Calculated properties

Q: What does PBEsol+D3(BJ) give for Na9NTe3 (space group Pm-3m, no. 221)?
A: The Hill-averaged Poisson ratio is 0.249, the polycrystalline longitudinal elastic wave velocity vl is 3.882 km s⁻¹, the transverse elastic wave velocity in the polycrystal is 2.244 km s⁻¹ and the ΘD (elastic) is 257.6 K.

Task: estimate the DFT-r2SCAN result for Cs2PdF6 (space group Fm-3m).
Answer: Hill-averaged Poisson ratio 0.319, polycrystalline longitudinal elastic wave velocity vl 2.549 km s⁻¹, transverse elastic wave velocity in the polycrystal 1.314 km s⁻¹ and ΘD (elastic) 161.0 K

Q: What does DFT-r2SCAN give for NiTl2F6 (space group P-3m1, no. 164) (remark: doubtful: two programs disagree under PBEsol)?
A: The Hill-averaged Poisson ratio is 0.329, the polycrystalline longitudinal elastic wave velocity vl is 2.611 km s⁻¹, the transverse elastic wave velocity in the polycrystal is 1.319 km s⁻¹ and the ΘD (elastic) is 180.6 K.

Task: estimate the PBEsol0 result for Rb2PdH6 (space group Fm-3m, no. 225).
Answer: Hill-averaged Poisson ratio 0.289, polycrystalline longitudinal elastic wave velocity vl 2.863 km s⁻¹, transverse elastic wave velocity in the polycrystal 1.558 km s⁻¹ and ΘD (elastic) 202.3 K

Task: estimate the DFT (LDA) result for BaSbO3 (space group Pm-3m, no. 221) (at 2 GPa).
Answer: Hill-averaged Poisson ratio 0.268, polycrystalline longitudinal elastic wave velocity vl 6.106 km s⁻¹, transverse elastic wave velocity in the polycrystal 3.438 km s⁻¹ and ΘD (elastic) 463.7 K

Q: What does CAM-B3LYP give for CaSc2O4 (space group Fd-3m)?
A: The Hill-averaged Poisson ratio is 0.328, the polycrystalline longitudinal elastic wave velocity vl is 8.082 km s⁻¹, the transverse elastic wave velocity in the polycrystal is 4.091 km s⁻¹ and the ΘD (elastic) is 575.8 K.

Q: What does DFT-PBEsol give for TiWMoCo (space group Imm2, no. 44) (on the lattice of TiNbMoCo)?
A: The Hill-averaged Poisson ratio is 0.343, the polycrystalline longitudinal elastic wave velocity vl is 5.041 km s⁻¹, the transverse elastic wave velocity in the polycrystal is 2.464 km s⁻¹ and the ΘD (elastic) is 336.7 K.

Task: estimate the DFT-r2SCAN result for Be4RuGe (space group F-43m).
Answer: Hill-averaged Poisson ratio 0.312, polycrystalline longitudinal elastic wave velocity vl 6.657 km s⁻¹, transverse elastic wave velocity in the polycrystal 3.477 km s⁻¹ and ΘD (elastic) 546.4 K